{"compound": "bare Co(0001)", "system": "surface Co atom (bonded to H and 9 Co; level with the adsorbate-free surface's top heavy atom; one of 3 alike) beside reacted AlHMe2 (split into CH3Al (on Co), H (on Co) and CH3 (on Co)), coverage 1.19 per nm²", "method": "r²SCAN ΔSCF on r²SCAN+rVV10 geometries", "remark": "its lab check passed, but had no case like this; its calibration, in a metal, may not carry over; other products may be lower; about the mean of a spin-split line", "Co 2p3/2 BE (vs. E_F, one-point calibration to experiment) [eV]": 778.35}